PtOF2 (Cmc21)
functional: DFT (r2SCAN)
net magnetic moment μ: 0.0 μ_B/atom

ZrRuO4 (P-1, no. 2)
functional: DFT (r2SCAN)
calculated density: 6.33 g/cm³
formation energy with respect to competing phases: 86 meV/atom
atomization energy per atom: 6.27 eV atom⁻¹
DOS at E_F: 0.16 per eV per atom

CuMn3O4 (C2/m)
functional: r2SCAN+U
calculated band gap E_g: 0.0 eV

FeCo2Rh2 (P4/m)
functional: DFT (r2SCAN)
calculated density: 9.99 g/cm³
formation energy with respect to competing phases: 88 meV/atom
atomization energy per atom: 5.02 eV atom⁻¹
DOS at E_F: 0.80 per eV per atom

MgZrS3 (R-3)
functional: DFT (r2SCAN)
shear elastic modulus: 35 GPa
Young's modulus (Y): 91 GPa

(100) Ba2AsN3 surface (Cmcm, no. 63)
functional: DFT (r2SCAN)
E_surf: 0.5 J/m²

NiCoSe4 (P2/m, no. 10)
functional: r2SCAN+DMFT at 600 K with a fixed double counting
magnetic-ion character at the poorer band edge in DMFT, set to 0 if gapless or if a wide band determines the gap: 0.00 %

Ca3WInAs5 (P-1, no. 2)
functional: DFT (r2SCAN)
calculated smallest direct band-gap energy E_g,dir: 0.70 eV

NiScRhO5 (P21/c)
functional: r2SCAN+U
maximum magnetic moment on an individual atom: 1.54 μB
volume magnetization μ_0M: 0.00 T
magnitude of the spin polarisation of the Fermi-level density of states: 100 %

Mn4Zn3Ga (Im-3m, no. 229)
functional: DFT (r2SCAN)
K_0: 83 GPa

(3-1-21) Fe3RhGe4 surface (R3, no. 146)
functional: DFT (r2SCAN)
E_surf: 1.2 J/m²

Zn2FeScO5 (Pm)
functional: r2SCAN+U
magnetic energy difference ΔE = E_other − E_FM (lowest-energy other order): -171 meV per magnetic atom